DFT results

compound	symmetry	theory	remark	result
Ba2SrCaSe2S2	P2/m	PET-MAD-S 1.6 (machine-learned potential)	-	Hill-averaged shear modulus G_H 29.97 GPa; Hill-averaged Young's modulus 74.14 GPa; ω_max(Γ) of the simulation cell 224.7 1/cm; excess enthalpy over a mechanical mixture of P2/m Ba2SrCaSe4 and P2/m Ba2SrCaS4 8.157 meV atom⁻¹; Voigt-Reuss-Hill Poisson ratio ν_VRH 0.237; polycrystalline longitudinal sound velocity 4.536 km/s
LiAgAlGaS4	I-4	DFT (PBEsol)	-	Hill-averaged shear modulus G_H 22.00 GPa; Hill-averaged Young's modulus 58.61 GPa; elastic stiffness c11 77.56 GPa; elastic stiffness c12 45.66 GPa; elastic stiffness c13 50.66 GPa; elastic stiffness c33 74.96 GPa
Pd5Au2Cu	I4/mmm	PET-MAD-S 1.6 (machine-learned potential)	-	Hill-averaged shear modulus G_H 44.11 GPa; Hill-averaged Young's modulus 120.8 GPa; elastic stiffness c11 216.1 GPa; elastic stiffness c12 106.2 GPa; elastic stiffness c13 139.6 GPa; elastic stiffness c33 191.2 GPa
Sr2MgPd4Sb3	P-4m2	PET-MAD-S 1.6 (machine-learned potential)	doubtful: the cell is unstable against strain in DFT	Hill-averaged shear modulus G_H 24.28 GPa; Hill-averaged Young's modulus 65.88 GPa; elastic stiffness c11 117.7 GPa; elastic stiffness c12 36.12 GPa; elastic stiffness c13 68.93 GPa; elastic stiffness c33 115.1 GPa